DFT results

W(100) without adsorbates, one impact of a neutral 15 eV He atom, projectile launched perpendicular to the surface, aimed to miss one top-layer tungsten atom by 1.81 Å and another by 1.89 Å, 0 K target, depths taken from the highest host atom, negative above it
functional: r2SCAN molecular dynamics
remark: one trajectory, not a mean
total kinetic energy of the slab atoms after 0.5 fs: 0.00 eV
total kinetic energy of the slab atoms after 2.9 fs: 0.00 eV
total kinetic energy of the slab atoms after 5.4 fs: 0.00 eV
total kinetic energy of the slab atoms after 7.8 fs: 0.00 eV
total kinetic energy of the slab atoms after 10.4 fs: 0.00 eV
total kinetic energy of the slab atoms after 13.2 fs: 0.01 eV

bare Si(100), with buckled dimers (p(2×2)), one impact of a neutral 15 eV Ar atom, incident along the normal, aimed at a point 0.1 Å from the highest Si atom, on a line that passes 0.10 Å from Si at the top and 1.82 Å from Si 1.4 Å below the top, slab at 0 K, depths below the host's highest atom, negative above it
functional: r2SCAN molecular dynamics
remark: one trajectory, not a mean
total kinetic energy of the slab atoms after 1.3 fs: 0.00 eV
total kinetic energy of the slab atoms after 8.9 fs: 0.00 eV
total kinetic energy of the slab atoms after 16.7 fs: 0.03 eV
total kinetic energy of the slab atoms after 24.9 fs: 0.43 eV
total kinetic energy of the slab atoms after 32.5 fs: 3.82 eV
total kinetic energy of the slab atoms after 36.9 fs: 7.74 eV

bare Pt(111), one impact of a neutral 6.8 eV Xe atom, incident at 30° from the normal, on a line that passes 0.68 Å from Pt at the top and 1.95 Å from Pt at the top, slab at 0 K, depths below the host's highest atom, negative above it
functional: r2SCAN molecular dynamics
remark: one trajectory, not a mean
total kinetic energy of the slab atoms after 354.2 fs: 2.23 eV